First-principles data

crystal  space group  functional  result
cubic InPt$_{4}$Tb  #216  r²SCAN  interband ε2 (0.5 eV) 82; interband ε2 (0.75 eV) 37; interband ε2 (1 eV) 29; interband ε2 (1.25 eV) 27; interband ε2 (1.5 eV) 29; interband ε2 (2 eV) 27
orthorhombic Ga$_{7}$Zn$_{5}$Ca  #44  r²SCAN  interband ε2 (0.5 eV) 233; interband ε2 (0.75 eV) 137; interband ε2 (1 eV) 105; interband ε2 (1.25 eV) 64; interband ε2 (1.5 eV) 44; interband ε2 (2 eV) 28
orthorhombic Zn$_{3}$Ag  #25  r²SCAN  interband ε2 (3 eV) 13; interband ε2 (5 eV) 2.5
orthorhombic Zn$_{4}$AuRh$_{3}$  #47  r²SCAN  interband ε2 (0.5 eV) 48; interband ε2 (0.75 eV) 29; interband ε2 (1 eV) 22; interband ε2 (1.25 eV) 22; interband ε2 (1.5 eV) 22; interband ε2 (2 eV) 20
1T-PtSe$_{2}$  -  r2SCAN+rVV10  interband ε2 (3 eV) 20; interband ε2 (5 eV) 4.7
rhombohedral Sr$_{4}$Se$_{3}$  #166  r2SCAN+rVV10  interband ε2 (0.5 eV) 20; interband ε2 (0.75 eV) 6.3; interband ε2 (1 eV) 2.7; interband ε2 (1.25 eV) 2.0; interband ε2 (1.5 eV) 1.7; interband ε2 (2 eV) 2.0
hexagonal Zn$_{6}$La$_{2}$Ba  #191  r²SCAN  interband ε2 (0.5 eV) 79; interband ε2 (0.75 eV) 44; interband ε2 (1 eV) 36; interband ε2 (1.25 eV) 31; interband ε2 (1.5 eV) 21; interband ε2 (2 eV) 14
tetragonal In$_{2}$AgIr$_{2}$La$_{5}$  #127  r²SCAN  interband ε2 (3 eV) 13; interband ε2 (5 eV) 6.8
Ba3Au2Sn4  C2/m  r²SCAN  interband ε2 (3 eV) 11; interband ε2 (5 eV) 6.4
orthorhombic Rh$_{2}$FeTi$_{3}$  #65  r²SCAN  interband ε2 (0.5 eV) 62; interband ε2 (0.75 eV) 41; interband ε2 (1 eV) 29; interband ε2 (1.25 eV) 24; interband ε2 (1.5 eV) 25; interband ε2 (2 eV) 23
LaY2Cu  P4mm  r²SCAN  interband ε2 (3 eV) 9.8; interband ε2 (5 eV) 5.5
hexagonal InCuHf  #186  r²SCAN  interband ε2 (0.5 eV) 2.1; interband ε2 (0.75 eV) 32; interband ε2 (1 eV) 25; interband ε2 (1.25 eV) 25; interband ε2 (1.5 eV) 32; interband ε2 (2 eV) 16
tetragonal AlPt$_{6}$Mg  #123  r²SCAN  interband ε2 (3 eV) 14; interband ε2 (5 eV) 6.4
monoclinic Al$_{2}$In$_{2}$Mg$_{7}$  #12  r²SCAN  interband ε2 (0.5 eV) 180; interband ε2 (0.75 eV) 121; interband ε2 (1 eV) 81; interband ε2 (1.25 eV) 56; interband ε2 (1.5 eV) 34; interband ε2 (2 eV) 15
NbCoSi  Pnma  r²SCAN  interband ε2 (0.5 eV) 36; interband ε2 (0.75 eV) 35; interband ε2 (1 eV) 38; interband ε2 (1.25 eV) 44; interband ε2 (1.5 eV) 33; interband ε2 (2 eV) 26
tetragonal In$_{6}$ZrMg  #123  r²SCAN  interband ε2 (3 eV) 17; interband ε2 (5 eV) 3.7
tetragonal Zn$_{9}$Mg$_{4}$Ba  #140  r²SCAN  interband ε2 (3 eV) 12; interband ε2 (5 eV) 3.0
rhombohedral HfScAs$_{2}$  #166  r²SCAN  interband ε2 (0.5 eV) 12; interband ε2 (0.75 eV) 7.9; interband ε2 (1 eV) 6.5; interband ε2 (1.25 eV) 6.4; interband ε2 (1.5 eV) 6.8; interband ε2 (2 eV) 8.6
NiRuGaAl  F-43m  r²SCAN  interband ε2 (3 eV) 12; interband ε2 (5 eV) 6.4
rhombohedral NiLa$_{2}$Ba  #160  r²SCAN  interband ε2 (0.5 eV) 66; interband ε2 (0.75 eV) 53; interband ε2 (1 eV) 34; interband ε2 (1.25 eV) 25; interband ε2 (1.5 eV) 20; interband ε2 (2 eV) 14
tetragonal InVSc$_{2}$N  #123  r²SCAN  interband ε2 (3 eV) 14; interband ε2 (5 eV) 6.8
monoclinic BiSnSr  #8  r2SCAN+rVV10  interband ε2 (3 eV) 13; interband ε2 (5 eV) 5.8
V5Cr4Au  P4/mmm  r²SCAN  interband ε2 (3 eV) 28; interband ε2 (5 eV) 8.7
orthorhombic Pd$_{3}$Y$_{2}$  #64  r²SCAN  interband ε2 (3 eV) 13; interband ε2 (5 eV) 7.7
orthorhombic Ga$_{4}$RhLa  #63  r²SCAN  interband ε2 (3 eV) 12; interband ε2 (5 eV) 8.1
CaRh6Sn3Si  P-6m2  r²SCAN  interband ε2 (0.5 eV) 58; interband ε2 (0.75 eV) 45; interband ε2 (1 eV) 33; interband ε2 (1.25 eV) 30; interband ε2 (1.5 eV) 24; interband ε2 (2 eV) 18
Ca2Au3  Cmcm  r²SCAN  interband ε2 (0.5 eV) 44; interband ε2 (0.75 eV) 25; interband ε2 (1 eV) 15; interband ε2 (1.25 eV) 14; interband ε2 (1.5 eV) 18; interband ε2 (2 eV) 9.8
monoclinic Au$_{3}$Cu$_{2}$Pt  #12  r²SCAN  interband ε2 (0.5 eV) 100; interband ε2 (0.75 eV) 43; interband ε2 (1 eV) 22; interband ε2 (1.25 eV) 22; interband ε2 (1.5 eV) 20; interband ε2 (2 eV) 14
tetragonal Hf$_{4}$GeAs  #124  r²SCAN  interband ε2 (0.5 eV) 42; interband ε2 (0.75 eV) 28; interband ε2 (1 eV) 22; interband ε2 (1.25 eV) 22; interband ε2 (1.5 eV) 20; interband ε2 (2 eV) 19
tetragonal Sn$_{2}$PdRhCa  #129  r²SCAN  interband ε2 (0.5 eV) 21; interband ε2 (0.75 eV) 43; interband ε2 (1 eV) 41; interband ε2 (1.25 eV) 35; interband ε2 (1.5 eV) 26; interband ε2 (2 eV) 15
orthorhombic RhCrO$_{4}$  #65  r2SCAN+U  interband ε2 (3 eV) 5.8; interband ε2 (5 eV) 7.8
hexagonal SnAgTh  #194  r²SCAN  interband ε2 (0.5 eV) 22; interband ε2 (0.75 eV) 24; interband ε2 (1 eV) 43; interband ε2 (1.25 eV) 33; interband ε2 (1.5 eV) 23; interband ε2 (2 eV) 21